According to r2SCAN, Th2Ti2Sn2O3 (I4/mmm) has a bulk modulus of 119 GPa.

At the HSE06 level, K2CdSiS4 (Pmmn) shows an energy of formation of -1.07 eV/atom.

According to r2SCAN, Sr2NiH2O2 (Fmmm) has an energy of formation of -1.57 eV/atom.

At the PBEsol+DMFT at 600 K with a fixed double counting, paramagnetic level, FeV3O6 (R3) (double counting: fixed, kelvin: 600) shows a paramagnet's gap by DMFT of 0.0 eV, a paramagnet's largest lasting local moment along one axis by DMFT of 3.7 μB and a largest instantaneous local moment along one axis by DMFT of 3.74 μB.